Computed values

Task: estimate the SOGGA result for VIrCoSn (space group F-43m).
Answer: volume 14 Å³ per atom

Q: What does r²SCAN give for Ta3Pd (space group Pm-3n)?
A: The volume is 17 Å³ per atom.

Task: estimate the HSE06 result for Ga4B3P7 (space group R3).
Answer: calculated smallest direct gap 2.838 eV

Q: What does rev-vdW-DF2 give for NbSn2PtTe8 (space group P3m1)?
A: The density is 7.459 g/cm³, the mean distance to the nearest neighbour is 2.882 Å, the lattice constant a is 4.013 Å, the lattice constant c is 24.68 Å and the mean distance from the Nb site to its 6 nearest neighbours is 2.868 Å.

Q: What does PET-OMat-S (machine-learned potential) give for Mg2BeS2Te (space group Cmc2_1)?
A: The shear modulus (Hill average) is 25.28 GPa, the Young's modulus (Hill average) is 65.75 GPa, the Poisson's ratio (Hill average) is 0.300, the longitudinal speed of sound in a polycrystal is 5.424 km/s, the transverse speed of sound in a polycrystal is 2.897 km/s and the elastic Debye temperature is 339.2 K.

Task: estimate the GGA-PBEsol result for CoPtCu5 (space group R3m).
Answer: density of states within about 0.2 eV of the Fermi level 0.521 states/eV per atom, spin polarisation near the Fermi level -35.92 % and largest spin moment on one atom 1.615 μB

Task: estimate the GGA-PBEsol result for Sc5Ag4Zn (space group P4/mmm) (remark: without LO-TO splitting).
Answer: top optical phonon 222 cm⁻¹

Q: What does mBJ give for ordered PbSn3Se3.5S0.5 (space group Cm)?
A: The hole mass (harmonic mean over directions) is 0.209 m_e.

Task: estimate the r²SCAN result for CuAlSnSe4 (space group Imma).
Answer: density 5.582 g/cm³, mean distance to the nearest neighbour 2.488 Å, lattice constant a 7.559 Å, lattice constant b 7.682 Å, lattice constant c 10.76 Å and mean distance from the Al site to its 6 nearest neighbours 2.586 Å

Task: estimate the HSE06 result for Sr3Fe2O4F2 (space group I4/mmm) (remark: doubtful: the run may have ended in a false, metastable or unconverged electronic or spin state).
Answer: density of states within about 0.4 eV of the Fermi level 0.079 states/eV per atom and spin polarisation near the Fermi level -99.92 %

Q: What does GGA-PBEsol give for La4Pt2Pd2As3P (space group C2) (-2% biaxial strain in the (001) plane)?
A: The mean in-plane stress, positive in tension is -5.932 GPa.

Task: estimate the HSE06 result for Mn3Pd3Pt2Ni2 (space group P4mm) (remark: doubtful: it relaxed to a cell whose proportions differ from the given one's by over 8%).
Answer: volume 14 Å³ per atom